First-principles data

Formula  Symmetry  Functional  Static refractive index n(0) averaged over directions
calcium bromide chloride (CaBrCl)  P2/m, No. 10  PBEsol  1.751